Relaxed structures from a DFT study of these cases:
- a 2-atom Bi cluster on hydroxylated monoclinic HfO2(-111), with 2.3 terminal OH and 2.3 bridging OH per nm²
- a single Bi adatom on hydroxylated monoclinic HfO2(-111), with 2.3 terminal OH and 2.3 bridging OH per nm²
- a 3-atom Bi cluster on hydroxylated monoclinic HfO2(-111), with 2.3 terminal OH and 2.3 bridging OH per nm²
- a 4-atom Bi cluster on hydroxylated monoclinic HfO2(-111), with 2.3 terminal OH and 2.3 bridging OH per nm²
- a 5-atom Bi cluster on hydroxylated monoclinic HfO2(-111), with 2.3 terminal OH and 2.3 bridging OH per nm²
- a 6-atom Bi cluster on hydroxylated monoclinic HfO2(-111), with 2.3 terminal OH and 2.3 bridging OH per nm²

They can include metastable forms and reference structures, such as a clean host or a free molecule. Learned potentials proposed many of the starting structures, and made any amorphous part.

A slab (Bi5H12Hf36O78, net moment 1 μB), relaxed in r2SCAN+rVV10 with the first 45 atoms held:
131
Lattice="11.8704 0 0 -4.9449 11.0328 0 0 0 29.8" pbc="T T F"
H 5.752 0.768 2.002
H 0.146 4.445 2.002
H 6.412 8.123 2.002
O 6.536 0.736 2.554
O 0.931 4.414 2.554
O 7.197 8.091 2.554
H 7.313 2.318 2.788
H 1.708 5.995 2.788
H -3.897 9.673 2.788
O 7.826 3.063 3.194
O 2.221 6.74 3.194
O -3.384 10.418 3.194
O 10.59 0.437 3.717
O 4.985 4.115 3.717
O -0.62 7.792 3.717
O 4.18 0.523 3.891
O -1.425 4.201 3.891
O 4.84 7.878 3.891
O 1.743 1.993 4.308
Hf 9.5 2.306 4.263
O 8.008 5.67 4.308
Hf 3.895 5.984 4.263
O 2.403 9.348 4.308
Hf -1.71 9.662 4.263
Hf 6.26 0.164 4.484
O 8.253 0.694 4.527
Hf 3.756 2.563 4.467
Hf 0.655 3.842 4.484
O 2.648 4.372 4.527
Hf -1.849 6.241 4.467
Hf 6.92 7.519 4.484
O -2.957 8.05 4.527
Hf 4.416 9.918 4.467
Hf 0.508 0.409 4.787
Hf 6.773 4.087 4.787
Hf 1.168 7.764 4.787
O 5.818 2.115 5.187
O 0.212 5.793 5.187
O 6.478 9.47 5.187
O -0.556 2.245 5.378
O 5.71 5.923 5.378
O 0.105 9.6 5.378
O 8.502 3.201 5.728
O 2.897 6.879 5.728
O -2.708 10.556 5.728
O 3.706 2.772 6.43
O -1.908 6.443 6.439
O 4.365 10.131 6.438
O 6.62 0.146 6.79
O 1.004 3.835 6.794
O 7.278 7.514 6.797
O 0.205 0.297 6.949
O 6.469 3.977 6.939
O 0.863 7.651 6.939
Hf 5.499 1.975 7.294
Hf -0.126 5.659 7.306
Hf 6.149 9.34 7.302
Hf 5.994 5.961 7.539
Hf 0.39 9.633 7.54
O 4.225 0.413 7.599
Hf -0.271 2.283 7.579
O -1.385 4.09 7.621
O 4.88 7.77 7.592
O 9.629 1.675 7.689
O 4.018 5.36 7.674
Hf 2.909 7.178 7.743
O -1.591 9.035 7.671
Hf -2.695 10.852 7.742
Hf 8.515 3.489 7.757
Hf 8.369 0.112 8
Hf 2.759 3.792 7.97
Hf -2.84 7.47 7.999
O 1.79 1.8 8.327
O 8.021 5.472 8.349
O 2.423 9.148 8.345
O 7.241 1.948 8.503
O 1.626 5.631 8.519
O -3.98 9.312 8.534
O 4.55 3.001 8.839
O -1.057 6.674 8.871
O 5.205 10.322 8.88
O -0.259 2.542 9.599
O 5.968 6.251 9.575
O 0.364 9.895 9.568
O 8.798 3.524 9.931
O 3.209 7.188 9.896
O -2.394 10.879 9.901
O 2.438 3.665 10.074
O -3.197 7.362 10.086
O 3.067 11.002 10.089
Hf 1.476 1.681 10.465
Hf 7.711 5.351 10.478
Hf 2.115 9.039 10.487
O 5.598 1.391 10.724
Hf 1.991 5.617 10.735
Hf 7.601 1.924 10.804
Hf 4.496 3.202 10.802
O 0.004 5.076 10.807
Hf -3.621 9.298 10.766
Hf -1.114 6.905 10.866
O 6.278 8.746 10.878
Hf 5.14 10.566 10.862
O 0.261 0.086 10.985
O 6.492 3.769 10.985
O 0.916 7.451 10.969
Hf -0.594 10.84 11.037
Hf -1.289 3.519 11.125
Hf 4.994 7.144 11.062
O 9.675 1.545 11.312
O 4.019 5.251 11.429
O -1.568 8.944 11.413
O -2.389 5.381 11.473
O 3.891 8.981 11.532
O 3.272 1.661 11.56
O 0.51 2.664 12.058
O 6.666 6.335 12.109
O 1.076 10.066 12.091
H 1.596 10.817 12.488
H 0.983 3.341 12.573
H 7.202 7.023 12.55
O 7.308 1.32 12.717
O 1.722 5.167 12.797
O -3.724 8.683 12.843
H -2.789 8.515 13.041
H 8.064 1.278 13.314
H 2.551 5.154 13.289
Bi 11.092 0.893 14.062
Bi 9.878 3.972 14.22
Bi -0.011 5.981 14.229
Bi 4.541 9.518 14.59
Bi 7.387 9.366 15.016

A slab (Bi5H12Hf36O78, net moment 1 μB), relaxed in r2SCAN+rVV10 with the first 45 atoms held:
131
Lattice="11.8704 0 0 -4.9449 11.0328 0 0 0 29.8" pbc="T T F"
H 5.752 0.768 2.002
H 0.146 4.445 2.002
H 6.412 8.123 2.002
O 6.536 0.736 2.554
O 0.931 4.414 2.554
O 7.197 8.091 2.554
H 7.313 2.318 2.788
H 1.708 5.995 2.788
H -3.897 9.673 2.788
O 7.826 3.063 3.194
O 2.221 6.74 3.194
O -3.384 10.418 3.194
O 10.59 0.437 3.717
O 4.985 4.115 3.717
O -0.62 7.792 3.717
O 4.18 0.523 3.891
O -1.425 4.201 3.891
O 4.84 7.878 3.891
O 1.743 1.993 4.308
Hf 9.5 2.306 4.263
O 8.008 5.67 4.308
Hf 3.895 5.984 4.263
O 2.403 9.348 4.308
Hf -1.71 9.662 4.263
Hf 6.26 0.164 4.484
O 8.253 0.694 4.527
Hf 3.756 2.563 4.467
Hf 0.655 3.842 4.484
O 2.648 4.372 4.527
Hf -1.849 6.241 4.467
Hf 6.92 7.519 4.484
O -2.957 8.05 4.527
Hf 4.416 9.918 4.467
Hf 0.508 0.409 4.787
Hf 6.773 4.087 4.787
Hf 1.168 7.764 4.787
O 5.818 2.115 5.187
O 0.212 5.793 5.187
O 6.478 9.47 5.187
O -0.556 2.245 5.378
O 5.71 5.923 5.378
O 0.105 9.6 5.378
O 8.502 3.201 5.728
O 2.897 6.879 5.728
O -2.708 10.556 5.728
O 3.698 2.767 6.435
O -1.906 6.447 6.437
O 4.362 10.122 6.433
O 6.611 0.15 6.788
O 1.007 3.827 6.787
O 7.275 7.504 6.791
O 0.206 0.298 6.94
O 6.468 3.974 6.939
O 0.864 7.654 6.944
Hf 5.49 1.979 7.296
Hf -0.117 5.66 7.301
Hf 6.154 9.333 7.296
Hf -0.268 2.278 7.545
Hf 5.996 5.955 7.545
O 4.223 0.414 7.615
O -1.381 4.091 7.619
O 4.886 7.768 7.619
Hf 0.388 9.636 7.562
O 9.625 1.684 7.674
O 4.018 5.358 7.671
Hf 2.907 7.169 7.748
O -1.585 9.036 7.685
Hf 8.512 3.494 7.751
Hf -2.694 10.851 7.754
Hf 8.361 0.12 7.98
Hf 2.754 3.794 7.986
Hf -2.846 7.467 7.995
O 2.435 9.153 8.342
O 1.769 1.797 8.354
O 8.032 5.471 8.352
O 7.233 1.95 8.508
O 1.629 5.628 8.508
O -3.968 9.307 8.508
O 4.548 3.006 8.849
O 5.212 10.367 8.841
O -1.059 6.673 8.861
O -0.279 2.539 9.577
O 5.976 6.197 9.577
O 0.385 9.903 9.592
O 8.797 3.519 9.918
O 3.2 7.2 9.915
O -2.4 10.895 9.934
O 2.419 3.664 10.084
O -3.193 7.319 10.091
O 3.092 11.014 10.078
Hf 1.468 1.685 10.511
Hf 7.724 5.354 10.506
Hf 2.137 9.04 10.481
O 6.251 8.743 10.713
O 5.59 1.392 10.765
Hf 7.585 1.925 10.801
Hf 4.49 3.217 10.812
O -0.011 5.068 10.772
Hf 1.981 5.607 10.805
Hf -1.121 6.885 10.836
Hf -3.62 9.282 10.791
Hf 5.156 10.563 10.805
O 0.239 0.094 10.996
Hf -1.266 3.46 11.037
O 6.506 3.766 11.015
Hf 5.004 7.148 11.036
O 0.905 7.454 10.996
Hf -0.616 10.836 11.089
O 9.659 1.569 11.408
O 4.049 5.248 11.411
O -1.548 8.908 11.352
O 3.254 1.691 11.569
O -2.36 5.317 11.574
O 3.927 9.016 11.57
O 0.41 2.707 12.108
O 6.677 6.39 12.1
O 1.15 10.07 12.076
H 0.924 3.45 12.514
H 7.191 7.15 12.488
H 1.655 10.839 12.468
O 7.314 1.312 12.733
O 7.939 8.69 12.706
O 1.705 5.042 12.753
H 8.113 1.271 13.267
H 2.516 4.98 13.266
H -3.155 8.623 13.275
Bi 0.736 8.011 14.274
Bi -1.63 6.145 14.62
Bi -1.002 10.411 14.556
Bi -2.692 8.529 16.169
Bi -0.191 7.095 17.029

A slab (Bi5H12Hf36O78, net moment 1 μB), relaxed in r2SCAN+rVV10 with the first 45 atoms held:
131
Lattice="11.8704 0 0 -4.9449 11.0328 0 0 0 29.8" pbc="T T F"
H 5.752 0.768 2.002
H 0.146 4.445 2.002
H 6.412 8.123 2.002
O 6.536 0.736 2.554
O 0.931 4.414 2.554
O 7.197 8.091 2.554
H 7.313 2.318 2.788
H 1.708 5.995 2.788
H -3.897 9.673 2.788
O 7.826 3.063 3.194
O 2.221 6.74 3.194
O -3.384 10.418 3.194
O 10.59 0.437 3.717
O 4.985 4.115 3.717
O -0.62 7.792 3.717
O 4.18 0.523 3.891
O -1.425 4.201 3.891
O 4.84 7.878 3.891
O 1.743 1.993 4.308
Hf 9.5 2.306 4.263
O 8.008 5.67 4.308
Hf 3.895 5.984 4.263
O 2.403 9.348 4.308
Hf -1.71 9.662 4.263
Hf 6.26 0.164 4.484
O 8.253 0.694 4.527
Hf 3.756 2.563 4.467
Hf 0.655 3.842 4.484
O 2.648 4.372 4.527
Hf -1.849 6.241 4.467
Hf 6.92 7.519 4.484
O -2.957 8.05 4.527
Hf 4.416 9.918 4.467
Hf 0.508 0.409 4.787
Hf 6.773 4.087 4.787
Hf 1.168 7.764 4.787
O 5.818 2.115 5.187
O 0.212 5.793 5.187
O 6.478 9.47 5.187
O -0.556 2.245 5.378
O 5.71 5.923 5.378
O 0.105 9.6 5.378
O 8.502 3.201 5.728
O 2.897 6.879 5.728
O -2.708 10.556 5.728
O 3.701 2.771 6.437
O -1.905 6.445 6.434
O 4.36 10.124 6.435
O 6.611 0.152 6.791
O 1.011 3.826 6.791
O 7.274 7.502 6.785
O 0.204 0.297 6.94
O 6.471 3.976 6.942
O 0.865 7.654 6.942
Hf 5.485 1.984 7.307
Hf -0.112 5.656 7.296
Hf 6.152 9.333 7.295
Hf -0.269 2.28 7.541
Hf 5.998 5.955 7.548
O 4.221 0.412 7.615
O -1.382 4.091 7.613
O 4.885 7.77 7.615
Hf 0.39 9.636 7.554
O 9.623 1.683 7.674
O 4.022 5.361 7.682
Hf 2.907 7.174 7.75
O -1.586 9.034 7.678
Hf 8.512 3.495 7.751
Hf -2.697 10.845 7.752
Hf 8.359 0.118 7.985
Hf 2.766 3.793 7.998
Hf -2.85 7.47 7.986
O 2.428 9.155 8.35
O 1.769 1.793 8.352
O 8.036 5.473 8.354
O 7.234 1.951 8.514
O 1.633 5.631 8.506
O -3.977 9.301 8.505
O -1.058 6.679 8.847
O 5.211 10.361 8.848
O 4.549 2.996 8.866
O -0.287 2.538 9.572
O 5.993 6.226 9.578
O 0.378 9.904 9.589
O 8.807 3.526 9.919
O 3.2 7.212 9.916
O -2.41 10.864 9.921
O 2.419 3.664 10.092
O -3.181 7.334 10.088
O 3.088 11.016 10.086
Hf 1.462 1.679 10.489
Hf 7.734 5.362 10.51
Hf 2.13 9.039 10.5
O -0.01 5.069 10.748
O 5.597 1.392 10.795
Hf 7.585 1.931 10.8
Hf 1.982 5.613 10.796
Hf -1.113 6.887 10.81
O 6.26 8.754 10.755
Hf -3.618 9.28 10.804
Hf 5.152 10.568 10.81
Hf 4.485 3.22 10.86
O 0.241 0.095 11.021
Hf -1.264 3.472 11.035
O 6.515 3.775 10.991
Hf 5.004 7.152 11.037
O 0.9 7.452 10.995
Hf -0.612 10.824 11.073
O 9.664 1.572 11.412
O 4.055 5.268 11.398
O -1.543 8.909 11.402
O 3.236 1.654 11.521
O -2.345 5.34 11.577
O 3.926 9.022 11.572
O 0.413 2.713 12.098
O 6.678 6.388 12.105
O 1.118 10.058 12.093
H 0.936 3.459 12.494
H 7.195 7.129 12.514
H 1.643 10.805 12.478
O 7.344 1.332 12.75
O 1.718 5.024 12.73
O -3.884 8.703 12.748
H 2.547 4.948 13.214
H -3.063 8.631 13.245
H 8.162 1.289 13.252
Bi 4.902 2.771 14.265
Bi 1.355 0.557 14.524
Bi -0.624 10.898 14.74
Bi 2.292 3.172 15.72
Bi 2.663 0.548 17.175

A slab (Bi5H12Hf36O78, net moment 1 μB), relaxed in PBEsol with the first 45 atoms held:
131
Lattice="11.8704 0 0 -4.9449 11.0328 0 0 0 29.8" pbc="T T F"
H 5.752 0.768 2.002
H 0.146 4.445 2.002
H 6.412 8.123 2.002
O 6.536 0.736 2.554
O 0.931 4.414 2.554
O 7.197 8.091 2.554
H 7.313 2.318 2.788
H 1.708 5.995 2.788
H -3.897 9.673 2.788
O 7.826 3.063 3.194
O 2.221 6.74 3.194
O -3.384 10.418 3.194
O 10.59 0.437 3.717
O 4.985 4.115 3.717
O -0.62 7.792 3.717
O 4.18 0.523 3.891
O -1.425 4.201 3.891
O 4.84 7.878 3.891
O 1.743 1.993 4.308
Hf 9.5 2.306 4.263
O 8.008 5.67 4.308
Hf 3.895 5.984 4.263
O 2.403 9.348 4.308
Hf -1.71 9.662 4.263
Hf 6.26 0.164 4.484
O 8.253 0.694 4.527
Hf 3.756 2.563 4.467
Hf 0.655 3.842 4.484
O 2.648 4.372 4.527
Hf -1.849 6.241 4.467
Hf 6.92 7.519 4.484
O -2.957 8.05 4.527
Hf 4.416 9.918 4.467
Hf 0.508 0.409 4.787
Hf 6.773 4.087 4.787
Hf 1.168 7.764 4.787
O 5.818 2.115 5.187
O 0.212 5.793 5.187
O 6.478 9.47 5.187
O -0.556 2.245 5.378
O 5.71 5.923 5.378
O 0.105 9.6 5.378
O 8.502 3.201 5.728
O 2.897 6.879 5.728
O -2.708 10.556 5.728
O 3.708 2.776 6.429
O -1.907 6.448 6.437
O 4.365 10.134 6.437
O 6.62 0.15 6.791
O 1.003 3.839 6.795
O 7.277 7.516 6.797
O 0.209 0.298 6.947
O 6.472 3.977 6.937
O 0.867 7.653 6.936
Hf 5.499 1.971 7.287
Hf -0.128 5.657 7.299
Hf 6.148 9.338 7.297
Hf 5.998 5.965 7.538
Hf 0.394 9.637 7.539
O 4.222 0.414 7.591
Hf -0.268 2.288 7.579
O -1.39 4.091 7.612
O 4.877 7.771 7.584
O 9.63 1.679 7.693
O 4.02 5.364 7.68
Hf 2.905 7.179 7.744
O -1.588 9.039 7.676
Hf -2.7 10.851 7.743
Hf 8.51 3.489 7.757
Hf 8.372 0.117 8.003
Hf 2.761 3.798 7.972
Hf -2.838 7.476 8.002
O 1.788 1.801 8.327
O 2.416 9.151 8.349
O 8.016 5.475 8.35
O 7.239 1.946 8.507
O 1.627 5.632 8.519
O -3.98 9.311 8.531
O 4.552 2.998 8.834
O -1.056 6.674 8.866
O 5.205 10.322 8.874
O -0.261 2.55 9.596
O 5.965 6.257 9.573
O 0.36 9.905 9.566
O 8.794 3.53 9.93
O 3.206 7.195 9.898
O -2.4 10.876 9.903
O 2.442 3.67 10.069
O -3.191 7.366 10.083
O 3.072 11.004 10.086
Hf 1.472 1.684 10.461
Hf 7.707 5.355 10.479
Hf 2.108 9.046 10.492
O 5.6 1.402 10.739
Hf 1.996 5.624 10.727
Hf 7.605 1.929 10.798
Hf 4.493 3.202 10.794
O 0.004 5.085 10.805
Hf -3.619 9.302 10.767
Hf -1.117 6.905 10.863
O 6.276 8.756 10.871
Hf 5.135 10.564 10.859
O 0.259 0.092 10.998
O 6.492 3.771 10.996
O 0.915 7.453 10.981
Hf -0.591 10.841 11.041
Hf -1.292 3.528 11.123
Hf 4.998 7.148 11.063
O 9.676 1.552 11.306
O 4.014 5.257 11.435
O -1.574 8.948 11.432
O 3.273 1.665 11.546
O -2.386 5.383 11.467
O 3.892 8.983 11.534
O 0.516 2.685 12.049
O 6.677 6.36 12.097
O 1.082 10.088 12.078
H 0.999 3.42 12.513
H 7.228 7.085 12.508
H 1.622 10.881 12.454
O 7.321 1.239 12.696
O 1.708 5.079 12.773
O -3.744 8.617 12.82
H -2.791 8.465 13.012
H 8.113 1.142 13.261
H 2.548 5.057 13.267
Bi 11.153 0.936 13.988
Bi -0.052 5.908 14.19
Bi 9.871 3.874 14.251
Bi 4.545 9.603 14.554
Bi 7.359 9.379 15.002

A slab (Bi5H12Hf36O78, net moment 1 μB), relaxed in rev-vdW-DF2 with the first 45 atoms held:
131
Lattice="11.8704 0 0 -4.9449 11.0328 0 0 0 29.8" pbc="T T F"
H 5.752 0.768 2.002
H 0.146 4.445 2.002
H 6.412 8.123 2.002
O 6.536 0.736 2.554
O 0.931 4.414 2.554
O 7.197 8.091 2.554
H 7.313 2.318 2.788
H 1.708 5.995 2.788
H -3.897 9.673 2.788
O 7.826 3.063 3.194
O 2.221 6.74 3.194
O -3.384 10.418 3.194
O 10.59 0.437 3.717
O 4.985 4.115 3.717
O -0.62 7.792 3.717
O 4.18 0.523 3.891
O -1.425 4.201 3.891
O 4.84 7.878 3.891
O 1.743 1.993 4.308
Hf 9.5 2.306 4.263
O 8.008 5.67 4.308
Hf 3.895 5.984 4.263
O 2.403 9.348 4.308
Hf -1.71 9.662 4.263
Hf 6.26 0.164 4.484
O 8.253 0.694 4.527
Hf 3.756 2.563 4.467
Hf 0.655 3.842 4.484
O 2.648 4.372 4.527
Hf -1.849 6.241 4.467
Hf 6.92 7.519 4.484
O -2.957 8.05 4.527
Hf 4.416 9.918 4.467
Hf 0.508 0.409 4.787
Hf 6.773 4.087 4.787
Hf 1.168 7.764 4.787
O 5.818 2.115 5.187
O 0.212 5.793 5.187
O 6.478 9.47 5.187
O -0.556 2.245 5.378
O 5.71 5.923 5.378
O 0.105 9.6 5.378
O 8.502 3.201 5.728
O 2.897 6.879 5.728
O -2.708 10.556 5.728
O 3.701 2.772 6.444
O -1.913 6.442 6.453
O 4.361 10.131 6.453
O 6.623 0.146 6.806
O 1.007 3.835 6.811
O 7.281 7.514 6.812
O 0.205 0.294 6.966
O 6.468 3.973 6.955
O 0.863 7.647 6.955
Hf 5.498 1.974 7.309
Hf -0.126 5.658 7.321
Hf 6.149 9.339 7.318
O 4.221 0.411 7.621
Hf -0.269 2.283 7.608
O -1.389 4.088 7.644
Hf 5.996 5.961 7.564
O 4.875 7.769 7.612
Hf 0.392 9.632 7.566
O 9.629 1.669 7.708
O 4.016 5.355 7.692
O -1.592 9.029 7.688
Hf 8.508 3.481 7.775
Hf 2.902 7.17 7.763
Hf -2.703 10.844 7.763
Hf 8.367 0.106 8.034
Hf 2.757 3.786 8.005
Hf -2.841 7.464 8.032
O 1.787 1.795 8.363
O 8.018 5.467 8.381
O 2.421 9.144 8.38
O 7.235 1.941 8.54
O 1.621 5.623 8.559
O -3.985 9.305 8.573
O 4.553 2.994 8.877
O -1.052 6.667 8.907
O 5.209 10.316 8.918
O -0.271 2.527 9.643
O 5.96 6.244 9.615
O 0.357 9.887 9.608
O 3.212 7.184 9.937
O -2.396 10.871 9.941
O 8.8 3.517 9.97
O 2.434 3.655 10.123
O -3.197 7.352 10.131
O 3.068 10.995 10.139
Hf 1.47 1.672 10.518
Hf 7.709 5.342 10.523
Hf 2.113 9.031 10.538
O 5.597 1.38 10.772
Hf 1.993 5.611 10.796
Hf -3.619 9.288 10.829
Hf 7.601 1.918 10.865
Hf 4.492 3.19 10.852
O 0.001 5.065 10.864
Hf -1.118 6.894 10.916
O 6.276 8.737 10.933
Hf 5.137 10.554 10.912
O 6.49 3.761 11.047
O 0.914 7.444 11.037
O 0.259 0.078 11.062
Hf 4.993 7.131 11.127
Hf -0.598 10.827 11.099
Hf -1.295 3.509 11.191
O 9.672 1.538 11.389
O 4.018 5.24 11.497
O -2.395 5.371 11.545
O -1.569 8.935 11.482
O 3.268 1.649 11.629
O 3.887 8.972 11.609
O 0.506 2.657 12.132
O 6.67 6.322 12.172
O 1.075 10.057 12.157
H 0.992 3.358 12.627
H 7.229 7.007 12.621
H 1.599 10.823 12.559
O 7.296 1.306 12.789
O 1.717 5.135 12.865
O -3.729 8.632 12.905
H -2.784 8.467 13.111
H 8.061 1.252 13.391
H 2.554 5.113 13.363
Bi 11.092 0.907 14.162
Bi 9.825 3.986 14.324
Bi -0.042 5.996 14.317
Bi 4.513 9.513 14.688
Bi 7.369 9.345 15.122

A slab (Bi5H12Hf36O78, net moment 1 μB), relaxed in PBEsol with the first 45 atoms held:
131
Lattice="11.8704 0 0 -4.9449 11.0328 0 0 0 29.8" pbc="T T F"
H 5.752 0.768 2.002
H 0.146 4.445 2.002
H 6.412 8.123 2.002
O 6.536 0.736 2.554
O 0.931 4.414 2.554
O 7.197 8.091 2.554
H 7.313 2.318 2.788
H 1.708 5.995 2.788
H -3.897 9.673 2.788
O 7.826 3.063 3.194
O 2.221 6.74 3.194
O -3.384 10.418 3.194
O 10.59 0.437 3.717
O 4.985 4.115 3.717
O -0.62 7.792 3.717
O 4.18 0.523 3.891
O -1.425 4.201 3.891
O 4.84 7.878 3.891
O 1.743 1.993 4.308
Hf 9.5 2.306 4.263
O 8.008 5.67 4.308
Hf 3.895 5.984 4.263
O 2.403 9.348 4.308
Hf -1.71 9.662 4.263
Hf 6.26 0.164 4.484
O 8.253 0.694 4.527
Hf 3.756 2.563 4.467
Hf 0.655 3.842 4.484
O 2.648 4.372 4.527
Hf -1.849 6.241 4.467
Hf 6.92 7.519 4.484
O -2.957 8.05 4.527
Hf 4.416 9.918 4.467
Hf 0.508 0.409 4.787
Hf 6.773 4.087 4.787
Hf 1.168 7.764 4.787
O 5.818 2.115 5.187
O 0.212 5.793 5.187
O 6.478 9.47 5.187
O -0.556 2.245 5.378
O 5.71 5.923 5.378
O 0.105 9.6 5.378
O 8.502 3.201 5.728
O 2.897 6.879 5.728
O -2.708 10.556 5.728
O 3.7 2.771 6.433
O -1.904 6.452 6.436
O 4.365 10.126 6.432
O 6.611 0.153 6.788
O 1.007 3.83 6.788
O 7.277 7.507 6.792
O 0.211 0.299 6.937
O 6.472 3.975 6.936
O 0.868 7.655 6.941
Hf 5.489 1.974 7.288
Hf -0.118 5.656 7.294
Hf 6.154 9.329 7.289
Hf -0.264 2.282 7.542
Hf 6.001 5.958 7.543
O 4.22 0.414 7.605
O -1.385 4.091 7.606
O 4.883 7.769 7.607
Hf 0.392 9.639 7.563
O 9.627 1.687 7.682
O 4.02 5.362 7.68
Hf 2.903 7.171 7.75
O -1.583 9.039 7.691
Hf 8.508 3.496 7.752
Hf -2.698 10.852 7.756
Hf 8.364 0.125 7.98
Hf 2.756 3.8 7.987
Hf -2.843 7.472 7.998
O 2.431 9.155 8.346
O 1.763 1.798 8.357
O 8.025 5.471 8.355
O 7.233 1.951 8.508
O 1.629 5.628 8.507
O -3.969 9.307 8.511
O 4.549 3 8.843
O 5.213 10.362 8.833
O -1.059 6.666 8.857
O -0.28 2.549 9.573
O 5.975 6.21 9.572
O 0.387 9.92 9.591
O 8.796 3.523 9.918
O 3.197 7.203 9.916
O -2.401 10.899 9.936
O 2.426 3.668 10.076
O -3.187 7.323 10.085
O 3.099 11.019 10.07
Hf 1.466 1.689 10.514
Hf 7.721 5.36 10.51
Hf 2.133 9.047 10.487
O 6.255 8.754 10.725
O 5.594 1.403 10.776
Hf 7.59 1.931 10.787
Hf 4.489 3.217 10.803
O -0.009 5.077 10.776
Hf 1.986 5.612 10.791
Hf -1.123 6.883 10.832
Hf -3.614 9.288 10.784
Hf 5.155 10.563 10.795
O 0.24 0.098 11.004
Hf -1.258 3.461 11.039
O 6.506 3.77 11.02
Hf 5.01 7.151 11.037
O 0.907 7.456 11.005
Hf -0.61 10.84 11.097
O -1.547 8.91 11.343
O 9.657 1.574 11.413
O 4.046 5.253 11.416
O 3.257 1.699 11.563
O -2.359 5.319 11.574
O 3.933 9.023 11.559
O 0.424 2.731 12.095
O 6.687 6.413 12.085
O 1.157 10.084 12.074
H 0.951 3.518 12.473
H 7.219 7.216 12.45
H 1.68 10.895 12.452
O 7.323 1.241 12.707
O 1.701 4.975 12.729
O 7.948 8.619 12.686
H 8.151 1.168 13.209
H 2.537 4.894 13.217
H -3.13 8.544 13.257
Bi 0.721 8.009 14.233
Bi -0.999 10.404 14.529
Bi -1.646 6.157 14.6
Bi -2.694 8.542 16.145
Bi -0.194 7.113 16.995

A slab (Bi5H12Hf36O78, net moment 1 μB), relaxed in rev-vdW-DF2 with the first 45 atoms held:
131
Lattice="11.8704 0 0 -4.9449 11.0328 0 0 0 29.8" pbc="T T F"
H 5.752 0.768 2.002
H 0.146 4.445 2.002
H 6.412 8.123 2.002
O 6.536 0.736 2.554
O 0.931 4.414 2.554
O 7.197 8.091 2.554
H 7.313 2.318 2.788
H 1.708 5.995 2.788
H -3.897 9.673 2.788
O 7.826 3.063 3.194
O 2.221 6.74 3.194
O -3.384 10.418 3.194
O 10.59 0.437 3.717
O 4.985 4.115 3.717
O -0.62 7.792 3.717
O 4.18 0.523 3.891
O -1.425 4.201 3.891
O 4.84 7.878 3.891
O 1.743 1.993 4.308
Hf 9.5 2.306 4.263
O 8.008 5.67 4.308
Hf 3.895 5.984 4.263
O 2.403 9.348 4.308
Hf -1.71 9.662 4.263
Hf 6.26 0.164 4.484
O 8.253 0.694 4.527
Hf 3.756 2.563 4.467
Hf 0.655 3.842 4.484
O 2.648 4.372 4.527
Hf -1.849 6.241 4.467
Hf 6.92 7.519 4.484
O -2.957 8.05 4.527
Hf 4.416 9.918 4.467
Hf 0.508 0.409 4.787
Hf 6.773 4.087 4.787
Hf 1.168 7.764 4.787
O 5.818 2.115 5.187
O 0.212 5.793 5.187
O 6.478 9.47 5.187
O -0.556 2.245 5.378
O 5.71 5.923 5.378
O 0.105 9.6 5.378
O 8.502 3.201 5.728
O 2.897 6.879 5.728
O -2.708 10.556 5.728
O 3.694 2.766 6.449
O 4.358 10.122 6.448
O -1.91 6.447 6.451
O 6.615 0.15 6.804
O 1.011 3.827 6.803
O 7.279 7.503 6.807
O 0.207 0.295 6.956
O 6.469 3.971 6.954
O 0.864 7.651 6.96
Hf 5.49 1.976 7.311
Hf -0.117 5.657 7.315
Hf 6.154 9.331 7.311
O 4.22 0.412 7.638
Hf -0.265 2.277 7.57
O -1.385 4.088 7.639
Hf 5.999 5.953 7.571
O 4.883 7.766 7.64
Hf 0.391 9.635 7.591
O 9.624 1.678 7.691
O 4.018 5.352 7.688
O -1.585 9.03 7.704
Hf 8.505 3.488 7.77
Hf 2.901 7.162 7.768
Hf -2.701 10.844 7.773
Hf 8.36 0.115 8.014
Hf 2.753 3.789 8.02
Hf -2.847 7.462 8.028
O 1.766 1.792 8.389
O 8.03 5.465 8.387
O 2.434 9.148 8.378
O 7.228 1.944 8.545
O 1.624 5.622 8.544
O -3.973 9.301 8.545
O 4.554 2.998 8.887
O -1.053 6.667 8.898
O 5.217 10.36 8.878
O -0.287 2.532 9.617
O 5.968 6.188 9.617
O 0.376 9.891 9.635
O 8.8 3.511 9.957
O 3.202 7.191 9.954
O -2.397 10.887 9.976
O 2.419 3.657 10.13
O -3.193 7.311 10.138
O 3.092 11.007 10.126
Hf 2.136 9.031 10.532
Hf 1.468 1.676 10.561
Hf 7.725 5.345 10.557
O 5.591 1.381 10.82
O -0.01 5.058 10.823
O 6.252 8.731 10.76
Hf 7.588 1.918 10.862
Hf 4.489 3.205 10.862
Hf 1.984 5.599 10.865
Hf -1.122 6.873 10.885
Hf -3.618 9.275 10.851
Hf 5.155 10.55 10.855
O 0.238 0.087 11.059
Hf -1.266 3.446 11.1
O 6.506 3.76 11.081
Hf 5.004 7.135 11.098
O 0.906 7.447 11.068
Hf -0.618 10.823 11.157
O -1.549 8.895 11.422
O 9.657 1.558 11.481
O 4.048 5.237 11.484
O 3.252 1.682 11.638
O -2.361 5.306 11.646
O 3.926 9.004 11.638
O 1.155 10.058 12.145
O 0.415 2.697 12.174
O 6.682 6.382 12.165
H 1.667 10.842 12.539
H 0.935 3.453 12.583
H 7.199 7.158 12.556
O 7.31 1.296 12.807
O 1.701 5.022 12.825
O 7.927 8.678 12.776
H 8.118 1.252 13.344
H 2.522 4.951 13.34
H -3.172 8.63 13.373
Bi 0.719 8.054 14.38
Bi -1.666 6.172 14.74
Bi -1.016 10.481 14.679
Bi -2.735 8.585 16.292
Bi -0.214 7.136 17.163
